Calculated properties

LuZn12 in I4/mmm was studied in r2SCAN, where its wavelength (dip in reflectance) equals 660 nm and its reflectance (dip in reflectance) equals 60 %. AgAu2GaTe4 in I-42m, No. 121 was studied in r2SCAN+rVV10, where its wavelength (dip in reflectance) equals 640 nm and its reflectance (dip in reflectance) equals 12 %.